Within r²SCAN+rVV10+SOC, a neutral yttrium interstitial in La3Y2Sn3 (P6_3/mcm) (32-atom cell, from the pure elements) (remark: doubtful: it includes the strain energy of another functional's geometry) is found to have a defect formation energy of 1.45 eV. MgZn2S2Se (Imm2) was studied in SOGGA, where its static dielectric constant ε_0 equals 8.5. Within rVV10, a neutral interstitial fluorine atom in AsS (C2/m) (36-atom cell) is found to have an electronic density of states near the Fermi level (within about 0.4 eV) of 0.110 states/eV per atom. TiNi8 (I4/mmm) was studied in MEAM (force field), where its mean atomic volume equals 11.2 Å³/atom. A (001) slab of Rh2B (Pnnm) (6.3 Å film) was studied in rev-vdW-DF2 (remark: doubtful: it includes the strain energy of another functional's geometry), where its surface energy per unit area equals 2.82 J/m2. Within DFT (PBEsol), MnFeCu2Te4 (P-42m) (remark: not the ground state) is found to have a volumetric mass density of 6.851 g cm⁻³, a mean NN distance of 2.510 angstrom, a lattice constant a of 5.748 angstrom, a cell parameter along the c axis of 5.490 angstrom, a Cu–neighbour distance averaged over the 4 closest atoms of 2.544 angstrom and a Fe–neighbour distance averaged over the 4 closest atoms of 2.471 angstrom. Within DFT (PBEsol), the (100) surface of V7Sn (I4/mmm) (4.3 Å film) is found to have an E_vac − E_F of 4.44 eV. Within HSE06 hybrid DFT, a (11-20) slab of KNbO3 (R-3) (10.9 Å film) is found to have a conduction band minimum below the vacuum level of 2.09 eV. A (100) slab of Nb8Mn (I4/mmm) (14.5 Å film) was studied in optPBE-vdW, where its electronic density of states near the Fermi level (within about 0.2 eV) equals 1.074 states/eV per atom. The (001) surface of TlAt (Fm-3m) (10.5 Å film) was studied in PBEsol+SOC, where its E_vac − E_VBM equals 4.51 eV. H substituting for O in KTlO2 (R-3m) (1 in 26) was studied in r²SCAN+D3(BJ)-ATM, where its energy of substitution equals 3.25 eV. Within r2SCAN meta-GGA, a neutral interstitial hydrogen atom in YPt9Ga2 (P4/mmm) (24-atom cell) is found to have an electronic density of states near the Fermi level (within about 0.4 eV) of 0.485 states/eV per atom. Within r2SCAN meta-GGA, the neutral carbon vacancy (site 2 of 3) in GeSi5C5Sn (P2) (24-atom cell) is found to have a calculated E_LUMO − E_HOMO of 0.000 eV. Within HSEsol, a (11-20) slab of Ti2VC (P6_3/mmc) (7.3 Å film) is found to have a calculated bandgap energy of 0.00 eV. Ga3Al2P3Sb2 (R3m) was studied in r2SCAN meta-GGA, where its electronic density of states near the Fermi level (within about 0.4 eV) equals 0.029 states/eV per atom. The (110) surface of MoIr3Al2 (P4/mmm) (12.2 Å film) was studied in HSE06 hybrid DFT, where its calculated bandgap energy equals 0.00 eV. Within DFT (PBEsol), ordered InGa0.5Al0.5S3 (C2/c) is found to have a transverse sound velocity v_t of the polycrystalline aggregate of 2.108 km s⁻¹ and an elastic Debye temperature θ_D of 247.6 K. Within r²SCAN+D3(BJ)-ATM, phosphorus-site arsenic in LaPt2SnP (Cmme) (1 in 6) (remark: doubtful: the average over energy may be far from the value at the Fermi level itself, and can even change the other way) is found to have an electronic density of states near the Fermi level (within about 0.4 eV) of 0.449 states/eV per atom. Within r2SCAN meta-GGA, a (11-20) film of MgZnIn (about 9 Å thick, with Al for the outermost In) is found to have an electronic density of states near the Fermi level (within about 0.2 eV) of 0.442 states/eV per atom. Within PET-MAD-S 1.6 (machine-learned potential), arsenic-site phosphorus in Cu3AsS4 (P-43m) (1 in 4) is found to have an energy of substitution of -0.50 eV. RuCo4NiCu2 (Immm) was studied in DFT (PBEsol), where its net magnetic moment μ equals 0.86 μ_B/atom. Within DFT (PBEsol), the neutral tellurium vacancy (site 4 of 8) in ordered Cd0.5Zn0.5Te (R3m) (48-atom cell) is found to have an average outward breathing displacement of the defect's nearest neighbours of -0.458 angstrom and a largest host-atom relaxation distance of 0.722 angstrom. A two-dimensional (2D) nanosheet of BaBi2O4 (C2/m) (2 layers) was studied in HSE06+D3(BJ), where its conduction band minimum below the vacuum level equals 1.49 eV. Within SevenNet-0 (machine-learned potential), a (001) slab of YIrO4 (P2_1/c) (3.6 Å film) is found to have a surface energy per unit area of 0.86 J/m2. Within DFT-LDA, the neutral tungsten vacancy (next to 6 C) in TaWCN (P-6m2) (32-atom cell, from the pure elements) (remark: doubtful: it includes the strain energy of another functional's geometry) is found to have a defect formation energy of 6.97 eV. Within DFT (PBEsol), the (110) surface of HfFeIrGa (F-43m) (6.5 Å film) is found to have a surface energy per unit area of 2.26 J/m2. Within r2SCAN meta-GGA, the neutral indium vacancy in Mg4Ag3In (P4/mmm) (64-atom cell) is found to have an electronic density of states near the Fermi level (within about 0.4 eV) of 0.257 states/eV per atom. A (010) slab of BaCu2Sb2Se6 (P-1) (6.8 Å film) was studied in HISS, where its calculated bandgap energy equals 1.48 eV. Within HSE12s, Co5CuGa4 (P4/mmm) is found to have a calculated bandgap energy of 0.00 eV. A (110) slab of La2Ni (C2/m) (3.5 Å film) was studied in BLYP (remark: doubtful: it includes the strain energy of another functional's geometry), where its surface energy per unit area equals 0.79 J/m2. Within HSE06 hybrid DFT, Ag substituting for Mo in TaNbMoCr (F-43m) (1 in 8) (remark: doubtful: it includes the strain energy of another functional's geometry) is found to have an energy of substitution of 1.28 eV. The neutral oxygen vacancy in Fe2Zn2OTe3 (P222_1) (32-atom cell) was studied in HSE06 hybrid DFT, where its net μ_spin per cell equals 0.003 μ_B and its max. atomic spin moment m_s equals 3.316 μ_B.